Simulation summary

W3Ni2N (P4_132, cubic), neutral W vacancy, 24-atom cell / DFT (PBEsol) / mean density of states in a window of roughly ±0.4 eV centred on EF: 0.699 states/eV per atom
Sc2Ni2Zn (Immm, orthorhombic) / DFT-LDA (remark: doubtful: it includes the strain energy of another functional's geometry) / formation energy: -0.52 eV/atom